First-principles data

1. TiSi4C5 (space group I-4): DFT (LDA) conduction-band effective mass 1.05 mₑ
2. NbScPb2O6 (space group R-3, rhombohedral): mBJ conduction-band effective mass 0.92 mₑ
3. Ga4PAs2Sb (space group P-4m2, tetragonal): r2SCAN-L conduction-band effective mass 0.05 mₑ
4. CdZn3SeTe3 (space group R3m): DFT (LDA) conduction-band effective mass 0.06 mₑ
5. Ba3Br5Cl (space group Amm2): optB88-vdW conduction-band effective mass 0.49 mₑ
6. Ta2BaK2O7 (space group I4/mmm, tetragonal): SCAN+rVV10 conduction-band effective mass 0.45 mₑ
7. AgKTe (space group P-6m2, hexagonal): vdW-DF3-opt2 (remark: doubtful: the gap is so narrow that the bands may be inverted) conduction-band effective mass 0.06 mₑ
8. KLiGa2S4 (space group I-4): GAM conduction-band effective mass 0.38 mₑ
9. Rb2PoCl6 (space group I4/m, tetragonal): DFT-PBEsol conduction-band effective mass 0.76 mₑ
10. Sc3BiS2Te4 (space group R3m, rhombohedral): DFT (LDA) conduction-band effective mass 0.59 mₑ
11. Sn3Mg5Se8 (space group R-3m, rhombohedral): EV93 conduction-band effective mass 0.22 mₑ
12. Sn2CdMgAs4 (space group I-4, tetragonal): DFT-r2SCAN conduction-band effective mass 0.05 mₑ